Calculated properties

According to GGA-PBEsol, S diffusion along the Σ11 symmetric tilt grain boundary of fcc Au with boundary plane (113) and tilt axis [1$\bar{1}$0] (remark: the same calculation in r2SCAN missed its lab check) has a migration barrier of the S_Au–V_Au complex in the [1$\bar{1}$0] direction of 0.62 eV, a migration barrier of the S_Au–V_Au complex in the [33$\bar{2}$] direction of 0.77 eV, a S interstitial(cy) migration barrier along [1$\bar{1}$0] of 0.57 eV and a S interstitial(cy) migration barrier along [33$\bar{2}$] of 0.68 eV.